compound, space group, case, method, remark, result
rhombohedral VS2, R-3m, ε_biax = +0.8% in the (0001) plane, HSE06+D3(BJ), -, "DOS within ~0.2 eV of E_F 0.058 states/eV per atom; spin polarization ratio near the Fermi energy -99.91 %; maximum spin magnetic moment on a single atom 1.083 Bohr magnetons; strain energy 19.30 meV/atom; average in-plane normal stress (+ tensile, − compressive) -5.817 GPa"
trigonal KRb2Nb3O9, P3m1, -, r2SCANh, -, calculated band-gap energy 3.70 eV
cubic VRu2Si, Fm-3m, -, WC, not the ground state, DOS within ~0.2 eV of E_F 0.812 states/eV per atom; average Fermi velocity 1.993 10⁵ m/s; spin polarization ratio near the Fermi energy 74.76 %; maximum spin magnetic moment on a single atom 0.799 Bohr magnetons
rhombohedral KDyTe2, R-3m, -, DFT (r2SCAN), without LO-TO splitting, highest phonon wavenumber at q = 0 (without LO–TO splitting) 134 cm-1
rhombohedral ordered In0.25Al0.75P0.75As0.25, R3m, -, hybrid DFT (HSE06), -, calculated smallest direct gap 2.641 eV
trigonal WTiSi3C5, P3m1, -, DFT-PBEsol, doubtful: the cell's symmetry or starting geometry may have kept it from a lower structure, DOS within ~0.2 eV of E_F 0.341 states/eV per atom
orthorhombic MoNbNi, Ima2, -, hybrid DFT (HSE06), doubtful: it includes the strain energy of another functional's geometry, ΔE_f 0.04 eV per atom
tetragonal AuGaSnS4, I-4, -, vdW-DF-cx, -, calculated smallest direct gap 0.869 eV
TaZr2Si3C6, P3m1, -, vdW-DF2, "doubtful: the average over energy may be far from the value at the Fermi level itself, and can even change the other way", DOS within ~0.4 eV of E_F 0.226 states/eV per atom
orthorhombic KLiO, Cmce, -, DFT (LDA), -, calculated band-gap energy 2.89 eV
L12 Ni3Co, -, ε_biax = +0.8% in the (001) plane, MEAM (force field), -, V/N 11.1 Å³/atom
orthorhombic KRbAsOF5, Imm2, -, DFT (r2SCAN), -, avg. distance from K to its 12 NNs 2.997 angstrom